When Zr<sub>3</sub>Au<sub>4</sub>Pb<sub>2</sub> [P-62m] is calculated with SevenNet-l3i5 (machine-learned potential), the mean atomic volume is 21.2 Å³ per atom.
We ran rigid-ion Morse (force field) on ordered Sn<sub>0.25</sub>Si<sub>0.75</sub>O<sub>2</sub> [P2] (remark: doubtful: it relaxed to a cell whose proportions differ from the given one's by over 8%) and found that its Debye temperature from elastic constants is 548.4 K.
We ran r²SCAN on ordered WGe<sub>0.5</sub>Si<sub>1.5</sub> (110) [P4mm] (6.9 Å film) (remark: doubtful) and found that its electronic DOS in a window of about ±0.2 eV centered on the Fermi energy is 0.590 states/eV per atom.
When ZnGePAs [R3m] is calculated with GGA-PBE, the formation enthalpy is -0.08 eV per atom.
When As<sub>i</sub> (q = 0) in InAlPAs [R3m] (28-atom cell, from the pure elements) is calculated with MACE-MPA-0 (machine-learned potential), the ΔE<sub>f</sub> is 2.31 eV.
We ran GGA-PBEsol on HfMoCN [P3m1] and found that its electronic DOS in a window of about ±0.2 eV centered on the Fermi energy is 0.358 states/eV per atom and its average band velocity magnitude at E<sub>F</sub> is 3.572 10⁵ m/s.
We ran PBE+D3 on CaN<sub>2</sub> (100) [I4/mmm] (7.2 Å film) and found that its work function φ is 2.53 eV.
We ran GGA-PBEsol on Th4AsP3Te4 [I-42m] (remark: doubtful: the cell and its end members may not have kept one structure) and found that its formation energy referenced to the P4/nmm phases of ThAsTe and ThPTe is 3.021 meV/atom.
We ran GGA-PBE on Ni<sub>3</sub>In<sub>2</sub>Sb<sub>2</sub> [C2/m] and found that its mean atomic volume is 18.5 Å³ per atom.
We ran GGA-PBE on Sc4GaN5 [R-3m] and found that its mean atomic volume is 11.1 Å³ per atom.
We ran GGA-PBE on ZnInAlS<sub>4</sub> (11-20) [R3m] (9.9 Å film) and found that its surface energy per unit area is 0.35 J/m2.
We ran PBE+U on a (100) slab of MnCoF<sub>4</sub> (about 10 Å thick ({110} on the underlying tetragonal axes), with Br for the outermost F) and found that its calculated electronic band gap is 0.51 eV.
We ran GGA-PBE on the (100) surface of YNi2Si2 [I4/mmm] (7.9 Å film) and found that its electronic DOS in a window of about ±0.2 eV centered on the Fermi energy is 0.677 states/eV per atom.
We ran GGA-PBE on rutile HfO<sub>2</sub> (100) (4.9 Å film) and found that its average nearest-neighbor distance is 1.964 angstrom, its vertical distance between the film's topmost and bottommost nuclei is 4.316 angstrom and its shortest nearest-neighbor distance is 1.957 angstrom.
When NaBiS<sub>2</sub> (11-20) [R-3m] (4.0 Å film) is calculated with DFT-LDA, the ionisation energy is 5.06 eV.
We ran GGA-PBEsol on B4P3N [P63mc] and found that its conduction-band effective mass is 0.39 m0.
When WSnTe<sub>2</sub>Se<sub>2</sub> [P-1] is calculated with GGA-PBEsol (remark: doubtful: the cell and its end members may not have kept one structure), the formation energy referenced to the Imma phases of WSnTe<sub>4</sub> and WSnSe<sub>4</sub> is 1.219 meV/atom.
We ran GGA-PBE on IrCo<sub>2</sub>Ni (110) [Pmmm] (6.3 Å film) (remark: not the ground state) and found that its work function φ is 5.13 eV.
When SrCaSbI (110) [P4/mmm] (9.9 Å film) is calculated with PBE+D3(BJ), the ionisation energy is 3.50 eV.
We ran GGA-PBEsol on ordered Mg<sub>0.75</sub>Zn<sub>0.25</sub>S (11-20) [P-6m2] (8.4 Å film) and found that its ionisation energy is 5.70 eV.
We ran GGA-PBEsol on AuCuSn<sub>2</sub> [P-3m1] and found that its mean atomic volume is 20.3 Å³ per atom.
When the (11-20) surface of WN2 [P63/mmc] (8.8 Å film) is calculated with GGA-PBE, the surface energy per unit area is 3.30 J/m2.
We ran GGA-PBEsol on ordered Cd<sub>0.5</sub>Zn<sub>0.5</sub>Se (11-20) [P3m1] (8.4 Å film) and found that its EA is 4.22 eV.
We ran GGA-PBE on InGaSbAs [R3m] and found that its formation enthalpy is -0.13 eV per atom.
We ran GGA-PBEsol on V<sub>Si</sub> (q = 0) (site 2 of 5) in 15R-SiC [R3m] (70-atom cell, Si-rich) and found that its ΔE<sub>f</sub> is 8.23 eV.
We ran SevenNet-l3i5+D3(BJ) (machine-learned potential) on N<sub>O</sub> in rhombohedral NaNbO<sub>3</sub> [R3c] (1 in 18) and found that its substitution energy E<sub>sub</sub> is 4.89 eV.
When the (010) surface of monoclinic ZrO2 [P21/c] (7.9 Å film) is calculated with GGA-PBE, the EA is 1.69 eV. Measurements on ZrO2 (phase not stated) find an electron affinity of 2.4 eV.
We ran PET-OMAD-S (machine-learned potential) on cubic K<sub>2</sub>SiF<sub>6</sub> (110) (8.6 Å film) and found that its surface energy per unit area is 0.17 J/m2.
When ZrTiSi2 [P21/m] is calculated with GGA-PBEsol, the length of lattice vector a is 5.141 angstrom, the cell length b is 3.696 angstrom, the cell length c is 6.736 angstrom, the density ρ is 5.068 g/cm3, the average nearest-neighbor distance is 2.530 angstrom and the cell angle beta (conventional cell) is 91.27 °.
We ran vdW-DF-cx on NiIrSi2 [Pmn21] and found that its electronic DOS in a window of about ±0.2 eV centered on the Fermi energy is 0.178 states/eV per atom.
We ran GFN1-xTB (tight binding) on Ga3PAs2 [Cm] and found that its mean atomic volume is 23.4 Å³ per atom.
When AlN (under -1.5% of biaxial strain in the (0001) plane) is calculated with r2SCAN+rVV10, the calculated largest energy gap near the Fermi level is 4.999 eV and the calculated energy of the lowest unoccupied state relative to the highest occupied state is 4.999 eV. Experimentally, unstrained AlN (wurtzite, P63mc) has a band gap of 6.2 eV (298 K).